{"compound": "thermally activated (plasma-free) ALD of Al3Ti on Al3Ti(110) with Al termination, half-cycles in the order TiI4, AlH(CH3)2", "system": "doses: 10 Pa for 2 s then 100 Pa for 10 s, with 5 s purges", "method": "a mean-field microkinetic model on RPBE//rev-vdW-DF2 (worse than guessing on published processes)", "remark": "this model missed its lab check; saturation is unsure, as dense layers rebuild the surface; the cycles deposit an excess of the co-reactant's metal; the amount may depend on the film's assumed reach; the co-reactant alone keeps depositing its own metal", "net Al growth per cycle at 300 °C [atoms/nm²]": 24000, "net Ti growth per cycle at 300 °C [atoms/nm²]": 0.00, "net Al growth per cycle at 400 °C [atoms/nm²]": 25000, "net Ti growth per cycle at 400 °C [atoms/nm²]": 0.00}
{"compound": "thermal ALD of Al3Sc on Al/Sc-terminated Al3Sc(111) from Sc(N(CH3)2)3, then AlH3(N(CH3)3)", "system": "doses: 10 Pa for 2 s then 100 Pa for 10 s, with 5 s purges", "method": "a mean-field microkinetic model on optB88-vdW//rev-vdW-DF2 (worse than guessing on published processes)", "remark": "this model missed its lab check; growth from the precursor alone may be false; the model has no sink for the precursor's carbon, so any that stays limits growth; saturation is unsure, as dense layers rebuild the surface; no growth of Al3Sc, with solid AlN favoured; that may be false, as this functional puts deposition too far uphill", "net Al growth per cycle at 300 °C [atoms/nm²]": 0.00, "net Sc growth per cycle at 300 °C [atoms/nm²]": 0.00}
{"compound": "thermal ALD of CoAl on Al/Co-terminated CoAl(110) from Co(CO)3(NO), then AlI3, then H2", "system": "doses: 10 Pa for 2 s then 100 Pa for 10 s then 100 Pa for 10 s, with 5 s purges", "method": "a mean-field microkinetic model on RPBE//rev-vdW-DF2 (worse than guessing on published processes)", "remark": "this model missed its lab check; growth from the precursor alone may be false; the model has no sink for the precursor's carbon, so any that stays limits growth; saturation is unsure, as dense layers rebuild the surface; no growth of CoAl, with solid AlN favoured; that may be false, as this functional puts deposition too far uphill", "net Al growth per cycle at 100 °C [atoms/nm²]": 0.00, "net Co growth per cycle at 100 °C [atoms/nm²]": 0.00}
{"compound": "thermal ALD of NiAl on Al/Ni-terminated NiAl(110) from NiCp(NO), then Al(N(CH3)2)3, then H2", "system": "doses: 10 Pa for 2 s then 100 Pa for 10 s then 100 Pa for 10 s, with 5 s purges", "method": "a mean-field microkinetic model on rev-vdW-DF2 (worse than guessing on published processes)", "remark": "this model missed its lab check; the model has no sink for the precursor's carbon, so any that stays limits growth; saturation is unsure, as dense layers rebuild the surface; no growth of NiAl, with solid Al2O3 favoured; that may be false, as this functional puts deposition too far uphill; the co-reactant alone keeps depositing its own metal", "net Al growth per cycle at 200 °C [atoms/nm²]": 0.00, "net Ni growth per cycle at 200 °C [atoms/nm²]": 0.00}